First-principles data

loss of F from Al(CH₃CH(CH₂)CH₃)2F* to form Al(CH₃CH(CH₂)CH₃)2* + F* on the NiAl(110) facet with a mixed aluminum–nickel top layer by rev-vdW-DF2 (remark: this method puts whole depositions too far uphill) => reaction energy (each species adsorbed separately) 0.63 eV